With r2SCAN, we obtain for the 4H polytype of SiC (P6₃mc) with selenium substituted for 2.78% of its carbon atoms (1.3×10²¹ dopants per cm³) (periodic array of neutral dopants, site beside 4 Si (hexagonal), at the undoped r2SCAN lattice, site symmetry m) (remark: not checked against measurements; another form is close in energy, and other methods may prefer it) a lattice strain along c if the cell were freed of 0.670 %, a lattice strain perpendicular to c if the cell were freed of 0.662 %, a linear lattice strain per dopant density of 4.95 Å³ and a computed change in the band gap from the dopants' lattice strain alone of 0.001 eV. With r2SCAN, we obtain for 4H-SiC (P63mc) with Mg on 6.25% of the C sites (3.0×10²¹ cm⁻³) (periodic array of neutral dopants, site beside 4 Si (quasi-cubic), at the undoped r2SCAN lattice, site symmetry 1) (remark: not checked against measurements; the structure may be peculiar to so small a cell; another form is close in energy, and other methods may prefer it) a lattice strain along c if the cell were freed of 2.556 %, a lattice strain perpendicular to c if the cell were freed of 0.776 %, a linear lattice strain per dopant density of 4.53 Å³ and a computed change in the band gap from the dopants' lattice strain alone of -0.088 eV.